Computed values

Mg on Si's site in 3C-SiC (space group F-43m) (3C polytype, charge -1, spin 1/2, about C3v symmetry, nucleus: C with 3 Si at 1.86 Å and 1 Mg at 2.20 Å, with the most spin) was studied in DD-PBE0 on HSE06 geometries, where its isotropic ¹³C hyperfine coupling a equals 42.7 MHz, its axial ¹³C hyperfine coupling b (A∥ = a + 2b) equals 49.8 MHz and its net spin on the atom (in its Voronoi cell) equals 0.522 electrons.